Calculated properties

crystal & space group & system & method & remark & result \\
\hline
bare Pt(111) & - & one impact of a neutral 14.3 eV Xe atom, incident at 45° from the normal, on a line that passes 1.69 Å from Pt at the top and 0.41 Å from Pt at the top, slab at 0 K, at the moment of the greatest force on the projectile & r²SCAN molecular dynamics & one trajectory, not a mean & force on the bombarding species 15.5 eV/Å; distance between the projectile and the nearest Pt atom 2.09 Å; depth of the projectile relative to the highest host atom (positive below, negative above) -1.92 Å; E$_{kin}$ of the projectile 9.85 eV \\
gaseous TeBr2⁺ & - & doublet, cation of: tellurium dibromide & ωB97X-D3(BJ) & - & zero-point energy correction 0.045 eV \\
β-phase Ga$_{2}$O$_{3}$ (C2/m) at a doping level of 3.2×10²¹ cm⁻³ (Sn substituting for 8.33% of the Ga atoms) & - & periodic array of neutral dopants, site beside 6 O, at the undoped r2SCAN lattice, site symmetry m, no spin-orbit coupling & LAK on r²SCAN geometries & the same calculation in HSE06 missed its lab check & optical (conductivity) effective mass of electrons 0.599 m_0; bare free-carrier plasmon energy 2.70 eV \\
dissociative electron attachment to gas-phase IrOBr$_{4}$ yielding IrOBr$_{3}$⁻ + Br & - & - & CCSD(T)//ωB97X-D3(BJ) & not checked against measurements; some of this molecule's thresholds have a large triples correction; spin-contaminated & thermodynamic threshold (T = 0 K) -2.69 eV \\
zinc-blende GeSi & F$\bar{4}$3m, cubic & Cd$_{Si}$ defect & HSE06 hybrid DFT & a charge may not be stable & highest stable charge state 1 e; minimum stable charge q$_{min}$ -2 e \\
diamond (C) & - & V$_{C}$ defect, net spin 2 μB at charge 0 and 3 μB at charge -1, in a metastable form at charge 0 & HISS & such values missed their lab check & spectral width of the emission at T = 0 K (e⁻ capture, initial q = 0) 0.21 eV; luminescence band width at 0 K for capture of a hole by the defect with charge -1 0.24 eV \\
amorphous In-Ga oxide (In:Ga = 2:1) & - & O atom (neighbours Ga at 1.85 Å (which has 4 O), Ga at 1.86 Å (3 O), In at 2.14 Å (5 O); 3.01 Å from the defect) at an O vacancy (charge +1; the missing O was bonded to 1 In and 2 Ga; nearest metals Ga at 2.1 Å, Ga at 2.5 Å, In at 2.6 Å, In at 3.3 Å and Ga at 3.3 Å) & HSE06 on r²SCAN geometries & not checked against measurements; a learned potential made the glass; it may ionize in a larger cell; this form is never the stable one in HSE06 & ¹⁷O isotropic hyperfine coupling constant -78.2 MHz; smallest-magnitude ¹⁷O A-tensor principal component -71.8 MHz; principal value of A(¹⁷O) with the second-largest magnitude -72.4 MHz; principal ¹⁷O HFCC (largest in magnitude) -90.3 MHz \\
t-O$_{2}$Zr & - & Ca$_{Zr}$ defect, in the growth that favours it most, with chemical potentials relative to the elements of -5.7 eV for Ca and -8.96 eV for Zr & r²SCAN with HSE06 band edges & not checked against measurements & E$_{form}$ at the VBM (q = 0) 3.08 eV; E$_{form}$ at the VBM (q = -2) 5.67 eV; defect formation energy E^f for a mid-gap Fermi level -0.03 eV \\
Ti2Ni-type CoHf$_{2}$ & - & r2SCAN structure & DFT (PBEsol) & - & average Fermi velocity 1.85 ×10⁵ m/s \\
O on an interstitial site of the asymmetric 48.9° Σ51 grain boundary (1 $\bar{4}$ 0)/($\bar{1}$0 $\bar{2}$ 7) in bcc Mo & - & site ranked 63 of 121 from the most stable by a learned potential, 0.81 solute atoms per nm² & r²SCAN + Landauer transport & this method missed its lab check on pure metals' clean boundaries & solute contribution to the specific grain boundary resistance 0.028 fΩ m²; RA 1.05 fΩ m²; mean electron reflection probability for incidence from the (1 $\bar{4}$ 0) grain 57.0 %; mean electron reflection probability for incidence from the ($\bar{1}$0 $\bar{2}$ 7) grain 54.9 %; area-normalised Landauer conductance, G/A 0.5342 ×10¹⁵ S/m² \\
gas-phase dissociation Au(CNMe)⁺ → Au + CNMe⁺ & - & CNMe: methyl isocyanide & ωB97M-V//ωB97X-D3(BJ) & not checked against measurements & dissociation energy (T = 0 K) 6.10 eV \\
TiBr$_{4}$ adsorbed on the clean NiAl(110) surface & - & coverage 1.08 per nm², intact & rev-vdW-DF2 & the same calculation in r2SCAN+rVV10 missed its lab check & electronic adsorption energy ΔE$_{ads}$, exothermic negative -1.72 eV \\
monoclinic (P21/c) ZrO2 with Gd on 3.12% of the cation sites and Ta on 3.12% of the cation sites & - & stress-free, one quasi-random Zr30GdTaO64 cell & r²SCAN+rVV10 & - & effective CN of Gd 6.8; mean bond distance of Gd to its bonded neighbours 2.281 Å; effective CN of Zr 6.7; mean bond distance of Zr to its bonded neighbours 2.143 Å; effective CN of Ta 6.6; mean bond distance of Ta to its bonded neighbours 2.047 Å \\
gas-phase dissociation Ta(OMe)5⁻ → Ta(OMe)4⁻ + OCH3 & - & - & ωB97M-V//ωB97X-D3(BJ) & not checked against measurements; the ion is at best metastable & dissociation energy (T = 0 K) 3.49 eV \\
the gas-phase protolysis HfCl4 + H2O2 → Hf(OOH)Cl3 + HCl & - & - & ωB97M-V//ωB97X-D3(BJ) & this method missed its lab check on transition metals' reaction enthalpies & enthalpy of reaction at 298 K -0.9 kJ mol⁻¹; reaction Gibbs energy Δ$_{r}$G at 100 °C and 1 bar -0.1 kJ mol⁻¹; reaction Gibbs energy Δ$_{r}$G at 200 °C and 1 bar 0.0 kJ mol⁻¹; reaction Gibbs energy Δ$_{r}$G at 300 °C and 1 bar 0.0 kJ mol⁻¹; reaction Gibbs energy Δ$_{r}$G at 400 °C and 1 bar -0.2 kJ mol⁻¹ \\
N on O's site in amorphous Ga-Zn oxide (Ga:Zn = 2:1) & - & at an O site originally bonded to Ga at 1.82 Å, Ga at 1.84 Å, Zn at 1.95 Å, Fermi level at the conduction band minimum, against ½N2 and ½O2 & HISS & a learned potential made the glass; not checked against measurements, and a related check on crystals missed; one site in one model & ΔE$_{f}$ (charge +1) 6.87 eV; ΔE$_{f}$ (charge -1) 3.34 eV \\
alpha-Al$_{2}$O$_{3}$ & - & P$_{Al}$ defect, charge -3, spin 1/2, about C1 symmetry, nucleus: O with 4 Al at 1.83 to 2.00 Å, 2.82 Å from the atom with the most spin & DD-PBE0 on HSE06 geometries & this charge is never the stable one & ¹⁷O A$_{iso}$ -55.5 MHz; ¹⁷O dipolar hyperfine coupling T (A∥ = a$_{iso}$ + 2T) -6.41 MHz; eQV_zz/h at the ¹⁷O nucleus 2.19 MHz; Voronoi spin population of the atom 0.061 electrons \\
low-cristobalite SiO$_{2}$ (101) facet terminated by single silanols at 4.9/nm² & - & surface O atom (bonded to Si, and to Sb of the adsorbate; 0.1 Å below the adsorbate-free surface's top heavy atom) beside reacted Sb(NMe2)3 (turned into C6H19N3Sb (with H from the slab, on O)), coverage 0.61 per nm² & r²SCAN on r²SCAN+rVV10 geometries & other products may be lower & Bader charge on O in the ground state -1.52 e \\
borosilicate glass with four B to 15 Si (modelled as Si30B8O72) & - & reaction B-O + NH3 → B-NH2 + H-O of one molecule with one B-O bond, mean over 3 typical bonds & PBE0-D3(BJ) on r²SCAN+rVV10 geometries & barely checked against measurements; the glass is a bond-switching model; probably about 0.2 eV too low, to judge by coupled cluster on molecules; at some sites it includes the molecule's move from another atom, where it may react more easily & barrier to reaction from the molecule's energetically most favourable state beside the bond 1.72 eV \\
cubic AlCo & Pm$\bar{3}$m, cubic & self-supporting film (orientation (111), thickness 0.41 nm), 5 atomic layers, both faces Al-terminated, 300 K, current along [1-21] & RPBE on rescaled PBEsol geometries & not checked against measurements & ballistic conductance per unit width at E − E$_{F}$ = -0.2 eV 5.05 G₀/nm; ballistic conductance per unit width at E − E$_{F}$ = -0.1 eV 5.42 G₀/nm; ballistic conductance per unit width at E − E$_{F}$ = +0.1 eV 3.20 G₀/nm; ballistic conductance per unit width at E − E$_{F}$ = +0.2 eV 3.66 G₀/nm \\
hydroxylated rutile SnO2(110), with 4.7 terminal OH and 4.7 bridging OH per nm² & - & reaction O-H* + SiMe3(NMe2) → O-SiMe3* + HNMe2 (SiMe3(NMe2) = (dimethylamino)trimethylsilane), 1.29 nm² cell, gas at 10 Pa & transition-state theory on optB88-vdW//r²SCAN+rVV10 & r2SCAN+rVV10 missed its lab check on sticking probabilities; a lower path may exist; a lower, reacted state exists; sensitive to the slab's thickness & log10 of the net rate per site in s⁻¹ at 150 °C, ignoring competing reactions -1.8; log10 of the net rate per site in s⁻¹ at 250 °C, ignoring competing reactions -1.9; log10 of the net rate per site in s⁻¹ at 350 °C, ignoring competing reactions -2.0; log10 of the net rate per site in s⁻¹ at 450 °C, ignoring competing reactions -2.0 \\
amorphous 1:1:2 indium-gallium-zinc oxide & - & In atom (with a share of the trapped electrons; neighbours O at 2.17, 2.18 and 2.28 Å; nearest metal Zn at 2.75 Å; 3.66 Å from the defect) at interstitial H (charge -1; as a hydroxyl; nearest metals Zn at 2.5 Å, Zn at 2.5 Å, Zn at 2.6 Å, Ga at 2.7 Å and In at 2.8 Å) & r2SCAN meta-GGA & such values missed their lab check, which had only other elements; a learned potential made the glass; metals trap two of the electrons, and in HSE06 such forms are almost never as stable as charge +1; includes a lasting rearrangement of the glass & nuclear quadrupole interaction constant C_Q(¹¹⁵In) -386 MHz; quadrupolar asymmetry 0.38 \\
bare Rh(111) slab & - & Si atom (in BrSi; bonded to Br, and to 3 Rh of the surface) of reacted SiBr4 (split into BrSi (on Rh) and 3 × Br (on Rh)), coverage 1.01 per nm² & PBEsol ΔSCF on r²SCAN+rVV10 geometries & its lab check passed, but had no case like this; other products may be lower & E$_{B}$(Si 2p3/2) (E$_{F}$ = 0, calibrated to one experimental line) 99.82 eV \\
amorphous 1:3:2 indium-gallium-zinc oxide & - & Zn atom (bonded to 5 O at 1.94 to 2.25 Å), defect-free, quenched sample 1 & r2SCAN meta-GGA & such values missed their lab check; a learned potential made the glass & ⁶⁷Zn quadrupole coupling constant (C_Q) -20.7 MHz; quadrupolar asymmetry 0.45 \\